Sm-Tl compound SmTl₃ in Pm3̄m, cubic, (111) face, film 5.5 angstroms in thickness by DFT (PBEsol) -> net spin moment 1.55 μ_B/atom
Hf₄S₃Se₄Te in Pm, monoclinic, neutral S vacancy (site 2 of 3), supercell of 24 atoms by r2SCAN+D3(BJ) (remark: doubtful: the moment doesn't fit the electron count, so bands are partly filled on this k-mesh) -> net μ_spin per cell 1.58 μB, maximum spin magnetic moment on a single atom 0.194 μB
Nb-Pd compound NbPd₂ in I4/mmm, tetragonal, (110) face, film 9.4 angstroms in thickness by optB88-vdW -> calculated bandgap energy 0.00 eV
La-Ni-In compound LaNi₂In in R3̄m, rhombohedral, (112̄0) face, film 6.6 angstroms in thickness by DFT (r2SCAN) -> mean distance to the closest neighbouring atom 2.572 Å, extent of the slab's atomic coordinates along the surface normal 4.673 Å, smallest interatomic separation 2.483 Å
In₃AlGaBP₆ in Cm, monoclinic by PET-MAD-S 1.6+D3(BJ) (machine-learned potential) -> formation energy per atom -0.31 eV/atom
molybdenum nitride MoN in P31c, trigonal, Hf replacing Mo (site 1 of 2), on 1 of 24 sublattice sites by hybrid DFT (HSE06) (remark: doubtful: a reported test of magnetic order or of stability may not show what is said of it) -> energy of substitution -1.69 eV
rhodium zinc antimonide RhZnSb in F4̄3m, cubic, Si replacing Sb, on 1 of 8 sublattice sites by MACE-MPA-0 (machine-learned potential) -> energy of substitution -0.04 eV
InHgPSe in R3m, rhombohedral, (112̄0) face, film 12.6 angstroms in thickness by DFT (r2SCAN) -> surface energy per unit area 0.42 J/m^2